DFT results

## tetragonal Zr₂Cs₅Br₂F₁₁ (I4/mmm, tetragonal)
HSE results
calculated least direct gap: 5.40 eV